Computed values

reduced-density amorphous InGaZnO4 (ρ = 4.75 g cm⁻³), Zn atom (bonded to 4 O; 2.66 Å from the defect) at interstitial H (charge -1; as H on metal; nearest metals Zn at 1.6 Å, In at 2.5 Å, Zn at 2.7 Å, Zn at 3.0 Å and In at 3.1 Å) by DFT (r2SCAN) (remark: such values missed their lab check; a learned potential made the glass; usually not the lowest form at this charge; includes a lasting rearrangement of the glass) → electric quadrupole interaction constant C_Q(⁶⁷Zn) -19.3 MHz, EFG asymmetry parameter η 0.73